DFT results

With HSE, we obtain for molybdenum at the germanium position in Hf3Ge2 (space group P4/mbm) (1 in 12) (remark: doubtful: it includes the strain energy of another functional's geometry) an energy of substitution of 3.23 eV.

Calculations on W substituting for Sc in Heusler ScPd2Sn (space group Fm-3m) (1 in 8) with GGA-PBEsol yield an energy of substitution of 3.85 eV.

Calculations on lutetium at the tin position in Sn3Ti5 (space group P63/mcm) (1 in 12) with r²SCAN yield an energy of substitution of 2.62 eV.

Calculations on lead at the tin position in SnGa2MgN4 (space group I-42m) (1 in 4) with SG4 yield an energy of substitution of 2.03 eV.

Calculations on cerium at the yttrium position in 2H-CuYO2 (space group P63/mmc) (1 in 8) with HSE (remark: doubtful: it includes the strain energy of another functional's geometry) yield an energy of substitution of -0.16 eV.

Calculations on tin at the aluminum position (next to 4 As) in ordered In0.25Al0.75As0.75Sb0.25 (space group Pm) (1 in 12) with HSE (remark: doubtful: it includes the strain energy of another functional's geometry) yield an energy of substitution of 1.96 eV.

Calculations on iodine at the selenium position (next to 3 Cd and 1 Zn) in ordered Cd0.75Zn0.25Se0.5Te0.5 (space group Pm) (1 in 8) with SevenNet-0 (machine-learned potential) yield an energy of substitution of 0.13 eV.

With r²SCAN, we obtain for cadmium at the aluminum position (site 1 of 2) in Al3Sc4N7 (space group C2/m) (1 in 9) an energy of substitution of 5.31 eV.

With PET-OMat-S (machine-learned potential), we obtain for nickel at the cobalt position in AlCoRuTa (space group F-43m) (1 in 8) an energy of substitution of 0.26 eV.

With r2SCAN+SOC, we obtain for aluminum at the germanium position in chalcopyrite CdGeAs2 (1 in 10) (remark: doubtful: it includes the strain energy of another functional's geometry) an energy of substitution of -0.54 eV.

With HSE, we obtain for silicon at the carbon position (site 2 of 6) in V2TiTa3C6 (space group P3m1) (1 in 24) (remark: doubtful: the cells may differ in a second way, such as a distortion that only some of them made, so their differences needn't come from the stated change) an energy of substitution of 3.85 eV.

With rev-vdW-DF2, we obtain for lutetium at the scandium position in ZrAgScSe4 (space group Imma) (1 in 4) (remark: doubtful: it includes the strain energy of another functional's geometry) an energy of substitution of -0.15 eV.

With r²SCAN, we obtain for iridium at the ruthenium position (14-fold site) in Ru3Nb2Ca (space group P4/mmm) (1 in 12) an energy of substitution of 0.00 eV.

Calculations on hafnium at the calcium position in Pd5LaCaP2 (space group P4/mmm) (1 in 4) with r2SCAN+SOC (remark: doubtful: it includes the strain energy of another functional's geometry) yield an energy of substitution of -0.32 eV.

Calculations on silver at the silicon position in chalcopyrite MgSiAs2 (1 in 16) with HSE yield an energy of substitution of 3.15 eV.

With SevenNet-0 (machine-learned potential), we obtain for iron at the cobalt position in Sn4CoSc (space group Fmmm) (1 in 4) an energy of substitution of 0.25 eV.